First-principles data

[DFT (PBEsol)] tetragonal Lu2ScInN (space group P4/mmm, No. 123): bulk modulus B = 107 GPa
[DFT (r2SCAN)] monoclinic RbAlP (space group C2/m, No. 12), -0.8% axial strain in the [010] direction: theoretical lowest direct band-gap energy E_dir = 1.385 eV
[BEEF-vdW] Rb3KCu2As2 (space group Pm) (remark: doubtful): hole effective mass (harmonic mean over directions) = 2.273 m₀
[r²SCAN+D3(BJ)] CTe2 (space group Pbcn), at 0.5 GPa: theoretical band gap = 0.78 eV
[hybrid DFT (HSE06)] monoclinic FeCo2Pt3 (space group Cm, No. 8): density of states within about 0.2 eV of the Fermi energy = 0.346 states/eV per atom, degree of spin polarisation around EF = -19.20 %, maximum atom-resolved spin moment = 3.418 μB
[PBEsol+SOC] trigonal Ta2Ru (space group P-3m1, No. 164): theoretical band gap = 0.00 eV
[DFT (r2SCAN)] trigonal Hf2Co3Zn (space group P-3m1, No. 164): mean atomic volume = 14.1 Å3/atom
[PET-MAD-S 1.6 (machine-learned potential)] tetragonal CsKAl2Pb2 (space group P4mm, No. 99): mean atomic volume = 34.5 Å3/atom
[DFT-LDA] CaMg3La2Ir4 (space group C222): mean atomic volume = 20.4 Å3/atom
[vdW-DF3-opt2] cubic Na3SbO4 (space group P-43n, No. 218): electron effective mass m* = 0.40 m₀
[HISS] trigonal La2Au6Tl (space group P-3m1, No. 164): lowest zone-center optical phonon frequency (negative if imaginary) = 23.51 cm⁻¹
[DFT (PBEsol)] tetragonal CoAg6Al (space group P4/mmm, No. 123), +1.5% biaxial strain parallel to (001): mean atomic volume = 15.8 Å3/atom